Simulation summary

| formula | space group | case | theory | remark | result |
|---|---|---|---|---|---|
| gas-phase dissociative ionization e⁻ + CoCp(CO)(thf) → CoCp(CO) + THF⁺ + 2 e⁻ | - | thf: tetrahydrofuran | ωB97M-V//ωB97X-D3(BJ) | not checked against measurements; a ground state's spin is unsure | 0 K thermochemical threshold energy 9.72 eV |
| GeH2(OH)-GeH3/H2O etch reaction (germanium cluster model, Ge-Ge bond breaking, H3PO4-assisted, aqueous) | - | adduct-free direct pathway, 1 M etchant, 3 added explicit waters | ωB97M-V/SMD//B3LYP-D4 | this method missed its lab check; the change with temperature is unreliable; ωB97M-V's barriers for Ge and SiGe are far above those from measured etch rates | ΔG‡(80 °C, largest rise from reactants or any earlier minimum) 165.2 kJ mol⁻¹; log10 k (Eyring, per bond, k in s⁻¹, 80 °C, 1 M etchant) -11.6; ΔG‡(160 °C, largest rise from reactants or any earlier minimum) 180.9 kJ mol⁻¹; log10 k (Eyring, per bond, k in s⁻¹, 160 °C, 1 M etchant) -8.9 |
| MoC | P-6m2 | Os diffusion by exchange with a vacancy, substitutional on the Mo site, paired with V_Mo | DFT (r2SCAN) | - | Q_B(Os, TS) from Bader charge analysis 0.69 e; Os magnetic moment at the saddle point 0 Bohr magnetons; saddle-point relaxation volume -0.9 Å^3; d_min(Os-C) at the TS 2.12 angstrom |
| Ru(0001) (clean surface) | - | C atom (bonded to O and 2 C, and to Ru of the surface; one of 2 alike) of intact adsorbed 2,2,6,6-tetramethyl-3,5-heptanedione (enol), adsorbed at an areal density of 0.63/nm² | PBEsol ΔSCF on r2SCAN+rVV10 geometries | its lab check passed, but had no case like this | C 1s BE (vs. E_F, one-point calibration to experiment) 285.14 eV |